Computed values

formula	space group	system	theory	remark	result
ZrNbAlC	P-6m2	(11-20) surface, 6.3 Å film	r2SCAN meta-GGA	-	⟨d_NN⟩ 2.264 angstrom; vertical distance between the film's topmost and bottommost nuclei 5.018 angstrom; minimum interatomic distance 2.033 angstrom
Hf₄CuZn₃(110) surface	P4/mmm	4.6 Å film	r2SCAN meta-GGA	-	⟨d_NN⟩ 2.710 angstrom; vertical distance between the film's topmost and bottommost nuclei 2.507 angstrom; minimum interatomic distance 2.571 angstrom
Cu₂SnTe₃(010) surface	Imm2	19.3 Å film	r2SCAN meta-GGA	-	⟨d_NN⟩ 2.586 angstrom; vertical distance between the film's topmost and bottommost nuclei 17.81 angstrom; minimum interatomic distance 2.516 angstrom
AgHg₂InS₄(010) surface	Cm	10.3 Å film	r2SCAN meta-GGA	-	⟨d_NN⟩ 2.457 angstrom; vertical distance between the film's topmost and bottommost nuclei 8.784 angstrom; minimum interatomic distance 2.331 angstrom
La3GeN	P4/mbm	(100) surface, 10.5 Å film	r2SCAN meta-GGA	-	⟨d_NN⟩ 2.588 angstrom; vertical distance between the film's topmost and bottommost nuclei 9.613 angstrom; minimum interatomic distance 2.196 angstrom
LiO₃(100) surface	Imm2	6.8 Å film	r2SCAN meta-GGA	-	⟨d_NN⟩ 1.513 angstrom; vertical distance between the film's topmost and bottommost nuclei 5.340 angstrom; minimum interatomic distance 1.338 angstrom
perovskite LuGaO3	Pnma	(001) surface, 10.3 Å film	HSE06 hybrid DFT	-	⟨d_NN⟩ 2.001 angstrom; vertical distance between the film's topmost and bottommost nuclei 9.437 angstrom; minimum interatomic distance 1.901 angstrom
Sc₄Pd₂AuGa(10-10) surface	R-3m	5.4 Å film	r2SCAN meta-GGA	-	⟨d_NN⟩ 2.680 angstrom; vertical distance between the film's topmost and bottommost nuclei 4.167 angstrom; minimum interatomic distance 2.560 angstrom
cobaltite (CoAsS)	-	(010) face, 11.0 Å film	HSE06 hybrid DFT	-	⟨d_NN⟩ 2.227 angstrom; vertical distance between the film's topmost and bottommost nuclei 9.573 angstrom; minimum interatomic distance 2.139 angstrom
Ta₆Ni₇(10-11) surface	R-3m	12.3 Å film	r2SCAN meta-GGA	-	⟨d_NN⟩ 2.507 angstrom; vertical distance between the film's topmost and bottommost nuclei 11.59 angstrom; minimum interatomic distance 2.368 angstrom
ordered Cd₀.₅Zn₀.₅Te(110) surface	Pmc2₁	3.8 Å film	HSE06 hybrid DFT	-	⟨d_NN⟩ 2.639 angstrom; vertical distance between the film's topmost and bottommost nuclei 2.083 angstrom; minimum interatomic distance 2.593 angstrom
NiS6F2	C2/m	sheet, 2 layers	rVV10	not the ground state	⟨d_NN⟩ 2.112 angstrom; height difference Δz between the highest and lowest atoms 8.985 angstrom; mean interlayer spacing ⟨d⟩ 5.532 angstrom
Rh₅Ge₃	-	(100)-oriented slab, about 14 Å thick, with Pd for the outermost Rh	DFT (PBEsol)	-	⟨d_NN⟩ 2.447 angstrom; height difference Δz between the highest and lowest atoms 12.36 angstrom; d_NN between a substituted site and the rest of the film 2.448 angstrom
Sn₃Se₂S₄	P-1	2D sheet, 1 layer	r2SCAN+D3(BJ)	-	⟨d_NN⟩ 2.595 angstrom; height difference Δz between the highest and lowest atoms 3.220 angstrom; unit-cell edge length a 6.426 angstrom; unit-cell edge length b 11.13 angstrom
PtPd₂Al(101) surface	I4/mcm	6.7 Å film	r2SCAN meta-GGA	-	⟨d_NN⟩ 2.534 angstrom; vertical distance between the film's topmost and bottommost nuclei 4.827 angstrom; minimum interatomic distance 2.506 angstrom
La₃NPBi(001) surface	P2₁/m	9.3 Å film	r2SCAN meta-GGA	-	⟨d_NN⟩ 2.636 angstrom; vertical distance between the film's topmost and bottommost nuclei 6.497 angstrom; minimum interatomic distance 2.170 angstrom
ordered In₀.₅Ga₀.₅AlO₃(001) surface	C2/c	10.4 Å film	HSE06 hybrid DFT	-	⟨d_NN⟩ 1.831 angstrom; vertical distance between the film's topmost and bottommost nuclei 9.398 angstrom; minimum interatomic distance 1.729 angstrom
ScPtSn	-	(10-10) film, about 8 Å thick, with Pd for the outermost Pt	DFT (PBEsol)	-	⟨d_NN⟩ 2.705 angstrom; height difference Δz between the highest and lowest atoms 6.651 angstrom; d_NN between a substituted site and the rest of the film 2.590 angstrom
ScZr₃In₃	-	(0001)-oriented slab, about 12 Å thick (on the ordered crystal's own axes), with Ga for the outermost In	DFT (PBEsol)	-	⟨d_NN⟩ 2.898 angstrom; height difference Δz between the highest and lowest atoms 9.660 angstrom; d_NN between a substituted site and the rest of the film 2.833 angstrom
Zr5Fe4Rh	P4/mmm	(110) surface, 6.7 Å film	r2SCAN meta-GGA	-	⟨d_NN⟩ 2.732 angstrom; vertical distance between the film's topmost and bottommost nuclei 4.708 angstrom; minimum interatomic distance 2.665 angstrom
Mg₄YPt₂(001) surface	P4₂/mnm	4.4 Å film	r2SCAN meta-GGA	-	⟨d_NN⟩ 2.631 angstrom; vertical distance between the film's topmost and bottommost nuclei 2.706 angstrom; minimum interatomic distance 2.585 angstrom
CaMg₅La₂(100) surface	I4/mmm	12.4 Å film	r2SCAN meta-GGA	-	⟨d_NN⟩ 3.218 angstrom; vertical distance between the film's topmost and bottommost nuclei 11.01 angstrom; minimum interatomic distance 3.102 angstrom
ScAlO₃(010) surface	P2₁/m	11.3 Å film	HSE06 hybrid DFT	-	⟨d_NN⟩ 1.825 angstrom; vertical distance between the film's topmost and bottommost nuclei 9.853 angstrom; minimum interatomic distance 1.683 angstrom
ordered Ba₂As₀.₅P₀.₅(101) surface	P4/mmm	13.2 Å film	r2SCAN meta-GGA	-	⟨d_NN⟩ 3.304 angstrom; vertical distance between the film's topmost and bottommost nuclei 11.37 angstrom; minimum interatomic distance 3.263 angstrom
HfAs(010) surface	Cmcm	9.7 Å film	r2SCAN meta-GGA	-	⟨d_NN⟩ 2.674 angstrom; vertical distance between the film's topmost and bottommost nuclei 8.052 angstrom; minimum interatomic distance 2.615 angstrom
V₃Mo(100) surface	Immm	9.0 Å film	r2SCAN meta-GGA	-	⟨d_NN⟩ 2.493 angstrom; vertical distance between the film's topmost and bottommost nuclei 7.468 angstrom; minimum interatomic distance 2.369 angstrom
ScZrRuGa	P4mm	(110) surface, 9.2 Å film	r2SCAN meta-GGA	-	⟨d_NN⟩ 2.748 angstrom; vertical distance between the film's topmost and bottommost nuclei 7.278 angstrom; minimum interatomic distance 2.579 angstrom
Ca₂Pd₂Au₃(001) surface	C2/m	19.2 Å film	r2SCAN meta-GGA	-	⟨d_NN⟩ 2.753 angstrom; vertical distance between the film's topmost and bottommost nuclei 18.46 angstrom; minimum interatomic distance 2.701 angstrom
WRhPt(010) surface	Imm2	9.7 Å film	r2SCAN meta-GGA	-	⟨d_NN⟩ 2.667 angstrom; vertical distance between the film's topmost and bottommost nuclei 7.802 angstrom; minimum interatomic distance 2.609 angstrom
MgLaCuGa2	I-4m2	(100) surface, 8.5 Å film	r2SCAN meta-GGA	-	⟨d_NN⟩ 2.595 angstrom; vertical distance between the film's topmost and bottommost nuclei 6.312 angstrom; minimum interatomic distance 2.454 angstrom
SrHgO₂(10-10) surface	R-3m	11.0 Å film	r2SCAN meta-GGA	-	⟨d_NN⟩ 2.085 angstrom; vertical distance between the film's topmost and bottommost nuclei 10.29 angstrom; minimum interatomic distance 1.935 angstrom
NaO₂Cl(100) surface	C2/c	8.7 Å film	HSE06 hybrid DFT	-	⟨d_NN⟩ 1.757 angstrom; vertical distance between the film's topmost and bottommost nuclei 7.232 angstrom; minimum interatomic distance 1.550 angstrom